DFT results

Sr₂Y₂Au₂SeS₅ [Pm] was studied in DFT-r2SCAN, where its energy of mixing from SrYAuSe3 and SrYAuS3 in the P21/m structure equals 17.93 meV/atom.
Sr₂Y₂Au₂Se₃S₃ [Pm] was studied in DFT-r2SCAN (remark: doubtful: the cell and its end members may not have kept one structure), where its energy of mixing from SrYAuSe3 and SrYAuS3 in the P21/m structure equals 31.33 meV/atom.